DFT results

Q: What does r2SCAN+rVV10 give for MoIn15Al16Sb32 (space group P-42m) (remark: the magnetic order is undecided)?
A: The net magnetization is 0.05 μB/atom.

Q: What does r2SCAN+rVV10 give for CaAs2O6 (space group P-31m)?
A: The net magnetization is 0.00 μB/atom.

Task: estimate the DFT (r2SCAN) result for Al5Mg3BiLa12Se27 (space group P1).
Answer: net magnetization 0.00 μB/atom

Task: estimate the PBE0 result for CuTa12Mo11O48 (space group C2) (remark: the magnetic order is undecided).
Answer: net magnetization 0.04 μB/atom

Q: What does hybrid DFT (HSE06) give for Sr2P2Se6 (space group P2_1/c)?
A: The net magnetization is 0.00 μB/atom.

Q: What does DFT (r2SCAN) give for Hf5U2Th2P10 (space group P-1) (remark: the magnetic order is undecided)?
A: The net magnetization is 0.00 μB/atom.

Task: estimate the HSEsol result for AgHgVO4 (space group C2/c).
Answer: net magnetization 0.00 μB/atom

Q: What does r2SCANh give for Cu24As7S32At (space group P-42m)?
A: The net magnetization is 0.00 μB/atom.